{"compound": "Al3Ni5(100)", "space_group": "Pbam", "system": "film thickness 4.9 Å", "method": "BLYP", "remark": "doubtful: it includes the strain energy of another functional's geometry", "γ_surf [J m-2]": 1.68}
{"compound": "Pd2Co(010)", "space_group": "Immm", "system": "film thickness 9.2 Å", "method": "MEAM (force field)", "γ_surf [J m-2]": 1.95}
{"compound": "In3Mg4(0001)", "space_group": "P63/m", "system": "film thickness 7.9 Å", "method": "r²SCAN", "γ_surf [J m-2]": 0.42}
{"compound": "Bi2ZnSr6(10-10)", "space_group": "P-62m", "system": "film thickness 7.6 Å", "method": "r²SCAN", "γ_surf [J m-2]": 0.43}
{"compound": "SrCuGe", "space_group": "P63/mmc", "system": "(11-20) surface, 6.2 Å film", "method": "HSE06", "remark": "doubtful: it includes the strain energy of another functional's geometry", "γ_surf [J m-2]": 0.92}
{"compound": "BiLuO4(100)", "space_group": "P21/c", "system": "film thickness 7.6 Å", "method": "PBEsol", "γ_surf [J m-2]": 1.12}
{"compound": "Gd2S3-type scandium(III) oxide(100)", "system": "film thickness 11.2 Å", "method": "PBEsol", "γ_surf [J m-2]": 0.74}
{"compound": "WPt2Ni2", "space_group": "C2/m", "system": "(100) surface, 9.0 Å film", "method": "HSEsol", "remark": "doubtful: it includes the strain energy of another functional's geometry", "γ_surf [J m-2]": 3.41}
{"compound": "Y4N3", "space_group": "I4/mmm", "system": "(100) surface, 7.3 Å film", "method": "r²SCAN", "γ_surf [J m-2]": 1.07}
{"compound": "IrAsTe(001)", "space_group": "P213", "system": "film thickness 6.2 Å", "method": "r²SCAN", "γ_surf [J m-2]": 1.04}
{"compound": "SnPb4SSe4(11-20)", "space_group": "R3m", "system": "film thickness 6.4 Å", "method": "rev-vdW-DF2", "remark": "doubtful: it includes the strain energy of another functional's geometry", "γ_surf [J m-2]": 0.58}
{"compound": "Ni8Mo(100)", "space_group": "I4/mmm", "system": "film thickness 11.2 Å", "method": "HISS", "remark": "doubtful: it includes the strain energy of another functional's geometry", "γ_surf [J m-2]": 2.48}
{"compound": "Al2CuAg2(010)", "space_group": "Imm2", "system": "film thickness 7.5 Å", "method": "r2SCAN+SOC", "remark": "doubtful: it includes the strain energy of another functional's geometry", "γ_surf [J m-2]": 1.27}
{"compound": "CaSb(11-20)", "space_group": "R3m", "system": "film thickness 4.8 Å", "method": "r²SCAN", "γ_surf [J m-2]": 0.66}
{"compound": "FeCd4OSe4(100)", "space_group": "I-4", "system": "film thickness 18.1 Å", "method": "r²SCAN", "γ_surf [J m-2]": 0.65}
{"compound": "TiTa2W2Mo4", "space_group": "C2/m", "system": "(100) surface, 19.2 Å film", "method": "r²SCAN", "γ_surf [J m-2]": 3.31}
{"compound": "Ru2YbSi2(100)", "space_group": "I4/mmm", "system": "film thickness 8.3 Å", "method": "PBEsol", "γ_surf [J m-2]": 2.28}
{"compound": "Fe5Si(11-20)", "space_group": "P-3m1", "system": "film thickness 7.9 Å", "method": "r²SCAN", "remark": "doubtful: it includes the strain energy of another functional's geometry", "γ_surf [J m-2]": 2.26}
{"compound": "Zn4CdO5(100)", "space_group": "I-4", "system": "film thickness 14.7 Å", "method": "WC", "remark": "doubtful: it includes the strain energy of another functional's geometry", "γ_surf [J m-2]": 1.64}
{"compound": "AlCuAg(001)", "space_group": "P21/m", "system": "film thickness 8.2 Å", "method": "EAM (force field)", "γ_surf [J m-2]": 1.41}
{"compound": "Zr2HfN(11-20)", "space_group": "R-3m", "system": "film thickness 8.0 Å", "method": "PET-OMat-S (machine-learned potential)", "γ_surf [J m-2]": 1.77}
{"compound": "AlNi2Mg(110)", "space_group": "Fm-3m", "system": "film thickness 8.3 Å", "method": "PET-OMat-S (machine-learned potential)", "γ_surf [J m-2]": 1.35}
{"compound": "IrNi2Sb6", "space_group": "P-31m", "system": "(11-20) surface, 13.3 Å film", "method": "r2SCAN+rVV10", "remark": "doubtful: it includes the strain energy of another functional's geometry", "γ_surf [J m-2]": 1.31}
{"compound": "GaAlN2(11-20)", "space_group": "P3m1", "system": "film thickness 4.7 Å", "method": "LDA", "remark": "doubtful: it includes the strain energy of another functional's geometry", "γ_surf [J m-2]": 2.42}